Simulation summary

HSE06 gives Mo₂As₃ (No. 187) a calculated VBM–CBM gap of 0.00 eV.